| Formula | System | Method | Remark | Result |
|---|---|---|---|---|
| H$_3$PO$_4$-mediated Si-O bond rupture of Si(C(CH$_3$)$_3$)(OH)$_2$-OSiH$_3$ in aqueous solution, a cluster model of a low-dielectric-constant film or silane monolayer | 3 further explicit waters, etchant at 1 mol/L, associative path | PBE0-D3(BJ)/SMD//B3LYP-D4 | this method missed its lab check | Gibbs free energy of association of the separated reactants into the reactant complex at 25 °C 11.9 kJ mol⁻¹; ΔG at 25 °C from the separated reactants to the first transition state (Si–O bond formation with hydrogen transfer) 89.0 kJ mol⁻¹; G$_{rel}$ of the 1st intermediate (adduct, T = 25 °C, referenced to separated reactants) 69.4 kJ mol⁻¹; G$_{rel}$ of intermediate 2 (adduct, 25 °C, reference: reactants at infinite separation) 97.6 kJ mol⁻¹; Int3 adduct free energy vs. free reactants (25 °C) 87.6 kJ mol⁻¹; TS4 Gibbs energy ΔG referenced to the separate reactants at 25 °C (Si–O bond rupture) 88.6 kJ mol⁻¹ |
| splitting of the germanium model compound GeH(GeH$_3$)(OH)-GeH$_3$ at the Ge-Ge bond by the NH$_2$O⁻ anion in water | 3 further explicit waters, etchant at 1 mol/L, associative path | r²SCAN-D4/SMD//B3LYP-D4 | this method missed its lab check | Gibbs free energy of association of the separated reactants into the reactant complex at 25 °C 0.4 kJ mol⁻¹; G$_{rel}$ of the 1st intermediate (adduct, T = 25 °C, referenced to separated reactants) 7.6 kJ mol⁻¹; G$_{rel}$ of intermediate 2 after bond scission and attachment of a new group to the center (25 °C, reference: separated reactants) 50.5 kJ mol⁻¹; relative Gibbs energy of the third transition state (hydrogen transfer, 25 °C, separated reactants = 0) 61.3 kJ mol⁻¹; G$_{rel}$ of the product complex (25 °C, reference: infinitely separated reactants) 8.5 kJ mol⁻¹ |